Calculated properties

Task: estimate the r²SCAN+rVV10 shifted to the HSE06 gap result for RbAg2IrCl6 (space group R-3).
Answer: direct absorption onset at α = 1 μm⁻¹ 3.79 eV, calculated offset of the absorption onset above the band gap 0.09 eV, direct absorption onset at α = 10 μm⁻¹ 5.52 eV, optical absorption coefficient for vertical transitions at a wavelength of 589 nm 0.00 per μm and ideal solar cell efficiency for a 0.5 μm thick absorber with direct absorption only 0.3 %

Task: estimate the r²SCAN shifted to the HSE06 gap result for AgTa3O8 (space group P21/c).
Answer: direct absorption onset at α = 1 μm⁻¹ 3.90 eV, calculated offset of the absorption onset above the band gap 0.12 eV, direct absorption onset at α = 10 μm⁻¹ 4.03 eV, optical absorption coefficient for vertical transitions at a wavelength of 589 nm 0.00 per μm and ideal solar cell efficiency for a 0.5 μm thick absorber with direct absorption only 0.1 %

Q: What does r²SCAN+rVV10 shifted to the HSE06 gap give for CsTlZnBr4 (space group P2_1/m)?
A: The direct absorption onset at α = 1 μm⁻¹ is 4.57 eV, the calculated offset of the absorption onset above the band gap is 0.12 eV, the direct absorption onset at α = 10 μm⁻¹ is 5.20 eV, the optical absorption coefficient for vertical transitions at a wavelength of 589 nm is 0.00 per μm and the ideal solar cell efficiency for a 0.5 μm thick absorber with direct absorption only is 0.0 %.

Task: estimate the r²SCAN shifted to the HSE06 gap result for CsNaPbF6 (space group P312).
Answer: direct absorption onset at α = 1 μm⁻¹ 5.91 eV, calculated offset of the absorption onset above the band gap 0.15 eV, direct absorption onset at α = 10 μm⁻¹ 6.26 eV, optical absorption coefficient for vertical transitions at a wavelength of 589 nm 0.00 per μm and ideal solar cell efficiency for a 0.5 μm thick absorber with direct absorption only 0.0 %

Q: What does r²SCAN shifted to the HSE06 gap give for YAl3O6 (space group C2/c)?
A: The direct absorption onset at α = 1 μm⁻¹ is 6.58 eV, the calculated offset of the absorption onset above the band gap is 0.33 eV, the direct absorption onset at α = 10 μm⁻¹ is 7.15 eV, the optical absorption coefficient for vertical transitions at a wavelength of 589 nm is 0.00 per μm and the ideal solar cell efficiency for a 0.5 μm thick absorber with direct absorption only is 0.0 %.

Q: What does r²SCAN+rVV10 shifted to the HSE06 gap give for C4H7BrINS2 (space group Cc)?
A: The direct absorption onset at α = 1 μm⁻¹ is 3.52 eV, the calculated offset of the absorption onset above the band gap is 0.08 eV, the direct absorption onset at α = 10 μm⁻¹ is 4.02 eV, the optical absorption coefficient for vertical transitions at a wavelength of 589 nm is 0.00 per μm and the ideal solar cell efficiency for a 0.5 μm thick absorber with direct absorption only is 1.2 %.

Task: estimate the r²SCAN shifted to the HSE06 gap result for SrAcTcN4 (space group P2_1/m).
Answer: direct absorption onset at α = 1 μm⁻¹ 3.15 eV, calculated offset of the absorption onset above the band gap 0.19 eV, direct absorption onset at α = 10 μm⁻¹ 3.43 eV, optical absorption coefficient for vertical transitions at a wavelength of 589 nm 0.00 per μm and ideal solar cell efficiency for a 0.5 μm thick absorber with direct absorption only 3.0 %

Q: What does r²SCAN+rVV10 shifted to the HSE06 gap give for C7H5BrO2 (space group C2/c)?
A: The direct absorption onset at α = 1 μm⁻¹ is 4.13 eV, the calculated offset of the absorption onset above the band gap is 0.00 eV, the direct absorption onset at α = 10 μm⁻¹ is 4.22 eV, the optical absorption coefficient for vertical transitions at a wavelength of 589 nm is 0.00 per μm and the ideal solar cell efficiency for a 0.5 μm thick absorber with direct absorption only is 0.0 %.

Task: estimate the r²SCAN+rVV10 shifted to the HSE06 gap result for SrSnBr4 (space group P2/m).
Answer: direct absorption onset at α = 1 μm⁻¹ 3.66 eV, calculated offset of the absorption onset above the band gap 0.34 eV, direct absorption onset at α = 10 μm⁻¹ 4.20 eV, optical absorption coefficient for vertical transitions at a wavelength of 589 nm 0.00 per μm and ideal solar cell efficiency for a 0.5 μm thick absorber with direct absorption only 0.6 %

Q: What does r²SCAN+rVV10 shifted to the HSE06 gap give for TbBr3 (space group P63/mmc) (remark: 4f levels left out)?
A: The direct absorption onset at α = 1 μm⁻¹ is 4.08 eV, the calculated offset of the absorption onset above the band gap is 0.45 eV, the direct absorption onset at α = 10 μm⁻¹ is 4.72 eV, the optical absorption coefficient for vertical transitions at a wavelength of 589 nm is 0.00 per μm and the ideal solar cell efficiency for a 0.5 μm thick absorber with direct absorption only is 0.0 %.

Q: What does r²SCAN shifted to the HSE06 gap give for Ca2Cu3O4Br2 (space group I4/mmm)?
A: The direct absorption onset at α = 1 μm⁻¹ is 3.78 eV, the calculated offset of the absorption onset above the band gap is 0.99 eV, the direct absorption onset at α = 10 μm⁻¹ is 3.79 eV, the optical absorption coefficient for vertical transitions at a wavelength of 589 nm is 0.00 per μm and the ideal solar cell efficiency for a 0.5 μm thick absorber with direct absorption only is 0.2 %.

Task: estimate the r²SCAN shifted to the HSE06 gap result for Rb3BeF5 (space group I4/mcm).
Answer: direct absorption onset at α = 1 μm⁻¹ 8.39 eV, calculated offset of the absorption onset above the band gap 0.19 eV, direct absorption onset at α = 10 μm⁻¹ 10.10 eV, optical absorption coefficient for vertical transitions at a wavelength of 589 nm 0.00 per μm and ideal solar cell efficiency for a 0.5 μm thick absorber with direct absorption only 0.0 %